Calculated properties

We ran LDA on tetragonal Al4AsP3 (space group #121) (+2.4% [001] uniaxial strain) and found that its calculated smallest direct gap is 1.448 eV.
We ran evGW0@r²SCAN on monoclinic Br4F4Pb3Sn (space group #8) (+1.6% [010] uniaxial strain) and found that its calculated smallest direct gap is 3.884 eV.
When tetragonal Al5PSb4 (space group #82) is calculated with HSE06, the calculated smallest direct gap is 2.159 eV.
When monoclinic Br3Co (space group #12) (in the RhBr3 lattice) is calculated with r²SCAN+SOC, the calculated smallest direct gap is 1.335 eV.
When Ga3AlP2As2 (space group R3m) (+3% biaxial strain in the (11-20) plane) is calculated with HSE06, the calculated smallest direct gap is 1.486 eV.
We ran LDA on monoclinic S3SeSnZn2 (space group #8) and found that its calculated smallest direct gap is 1.220 eV.
When monoclinic I4In2Sn (space group #12) (at 2 gigapascals) is calculated with LDA (remark: doubtful: the gap is so narrow that the bands may be crossed or inverted), the calculated smallest direct gap is 0.074 eV.
In the lab, unstrained As2Se3 (phase not stated) shows a smallest direct gap of 2.0 eV (single crystal, 300 K, optical absorption). When As2Se3 (space group P-3m1) (+2.4% biaxial strain in the (0001) plane, other dimensions held) is calculated with B1WC, the calculated smallest direct gap is 1.147 eV.